Within PET-MAD-S 1.6 (machine-learned potential), Y3AuAl3Ge2 (P-62m) (remark: without LO-TO splitting) is found to have a highest-frequency Γ mode without LO–TO splitting of 295 cm^-1.

Within DFT-PBEsol, TiAuAl (P-6m2) (remark: without LO-TO splitting) is found to have a highest-frequency Γ mode without LO–TO splitting of 341 cm^-1.

Within PET-MAD-S 1.6 (machine-learned potential), half-Heusler TaIrGe (remark: without LO-TO splitting) is found to have a highest-frequency Γ mode without LO–TO splitting of 211 cm^-1.

Within SevenNet-0+D3(BJ) (machine-learned potential), the hafnium zirconium titanium sulfide Hf2ZrTi2S10 (C2/m, monoclinic) (remark: without LO-TO splitting) is found to have a highest-frequency Γ mode without LO–TO splitting of 340 cm^-1.

Within SevenNet-l3i5+D3(BJ) (machine-learned potential), MgSi2O5 (Cmcm, orthorhombic) (remark: without LO-TO splitting) is found to have a highest-frequency Γ mode without LO–TO splitting of 906 cm^-1.

Within PET-OMat-S (machine-learned potential), Sc3NiZn2 (Cmmm) (remark: without LO-TO splitting) is found to have a highest-frequency Γ mode without LO–TO splitting of 240 cm^-1.

Within DFT-PBEsol, the lanthanum bismuth sulfide La3Bi2S (P-3m1, trigonal) (remark: without LO-TO splitting) is found to have a highest-frequency Γ mode without LO–TO splitting of 211 cm^-1.

Hf4GaGeC2 (P-6m2, hexagonal) was studied in DFT-PBEsol (remark: without LO-TO splitting), where its highest-frequency Γ mode without LO–TO splitting equals 606 cm^-1.

Y3Sb2Te (P-3m1, trigonal) was studied in DFT-PBEsol (remark: without LO-TO splitting), where its highest-frequency Γ mode without LO–TO splitting equals 181 cm^-1.

the Ti-Mo-Rh compound Ti3MoRh2 (P4/mmm, tetragonal) was studied in DFT-PBEsol (remark: without LO-TO splitting), where its highest-frequency Γ mode without LO–TO splitting equals 306 cm^-1.

Within SevenNet-l3i5 (machine-learned potential), YSc4Hf (Amm2) (remark: without LO-TO splitting) is found to have a highest-frequency Γ mode without LO–TO splitting of 181 cm^-1.

the sodium calcium phosphide NaCaP (F-43m, cubic) was studied in DFT-PBEsol (remark: without LO-TO splitting), where its highest-frequency Γ mode without LO–TO splitting equals 233 cm^-1.

Within EAM (force field), the Ag-Al compound Ag6Al (R-3, rhombohedral) (remark: without LO-TO splitting) is found to have a highest-frequency Γ mode without LO–TO splitting of 223 cm^-1.

Within DFT-PBEsol, Ba2LaAu (P4mm) (remark: without LO-TO splitting) is found to have a highest-frequency Γ mode without LO–TO splitting of 92 cm^-1.

Within DFT-PBEsol, AgGaSTe (Cc, monoclinic) (remark: without LO-TO splitting) is found to have a highest-frequency Γ mode without LO–TO splitting of 323 cm^-1.

Within DFT-PBEsol, the hafnium selenide Hf2Se3 (C2/c, monoclinic) (remark: without LO-TO splitting) is found to have a highest-frequency Γ mode without LO–TO splitting of 240 cm^-1.

the Fe-Ni-Al compound Fe5NiAl6 (Cmmm, orthorhombic) was studied in EAM (force field) (remark: without LO-TO splitting), where its highest-frequency Γ mode without LO–TO splitting equals 319 cm^-1.

GaAl4As2Sb3 (I-4m2) was studied in PET-OMat-S+D3(BJ) (machine-learned potential) (remark: without LO-TO splitting), where its highest-frequency Γ mode without LO–TO splitting equals 359 cm^-1.

Ta5Pt (Cmmm) was studied in DFT-PBEsol (remark: without LO-TO splitting), where its highest-frequency Γ mode without LO–TO splitting equals 188 cm^-1.

Within DFT-PBEsol, the scandium palladium germanide Sc2Pd2Ge3 (Cmcm, orthorhombic) (remark: without LO-TO splitting) is found to have a highest-frequency Γ mode without LO–TO splitting of 299 cm^-1.

Within DFT-PBEsol, the cadmium tin selenide Cd3SnSe4 (I-42m, tetragonal) (remark: without LO-TO splitting) is found to have a highest-frequency Γ mode without LO–TO splitting of 176 cm^-1.

the Mg-Sc-Ni compound MgScNi (P4/mmm, tetragonal) was studied in SevenNet-0 (machine-learned potential) (remark: doubtful: it relaxed to a cell whose proportions differ from the given one's by over 8%; without LO-TO splitting), where its highest-frequency Γ mode without LO–TO splitting equals 274 cm^-1.

Within SevenNet-l3i5 (machine-learned potential), the Ag-Cu-Ni-Sn compound AgCuNiSn (Ama2, orthorhombic) (remark: without LO-TO splitting) is found to have a highest-frequency Γ mode without LO–TO splitting of 218 cm^-1.

Within PET-OMat-S (machine-learned potential), Fe6Pt5Ni (Immm) (remark: without LO-TO splitting) is found to have a highest-frequency Γ mode without LO–TO splitting of 244 cm^-1.

GaAlPSb (P2/m, monoclinic) was studied in DFT-PBEsol (remark: without LO-TO splitting), where its highest-frequency Γ mode without LO–TO splitting equals 402 cm^-1.

Within PET-MAD-S 1.6 (machine-learned potential), Ga6SbAs5 (P31m, trigonal) (remark: without LO-TO splitting) is found to have a highest-frequency Γ mode without LO–TO splitting of 264 cm^-1.

Within DFT-PBEsol, Mg2Nb2O7 (C2/m) (remark: without LO-TO splitting) is found to have a highest-frequency Γ mode without LO–TO splitting of 909 cm^-1.

Within DFT-PBEsol, MgAuBiTe3 (P21/m) (remark: without LO-TO splitting) is found to have a highest-frequency Γ mode without LO–TO splitting of 259 cm^-1.

Ta2Pt (I4/mmm) was studied in EAM (force field) (remark: doubtful: it relaxed to a cell whose proportions differ from the given one's by over 8%; without LO-TO splitting), where its highest-frequency Γ mode without LO–TO splitting equals 133 cm^-1.

Within DFT-PBEsol, the Nb-Ni-Al compound NbNi2Al (P4/mmm, tetragonal) (remark: without LO-TO splitting) is found to have a highest-frequency Γ mode without LO–TO splitting of 329 cm^-1.

Within PET-MAD-S 1.6 (machine-learned potential), TiAlN (I-4m2) (remark: without LO-TO splitting) is found to have a highest-frequency Γ mode without LO–TO splitting of 675 cm^-1.

Within PET-OMAD-S+D3(BJ) (machine-learned potential), the yttrium scandium nitride YScN2 (I41/amd, tetragonal) (remark: without LO-TO splitting) is found to have a highest-frequency Γ mode without LO–TO splitting of 506 cm^-1.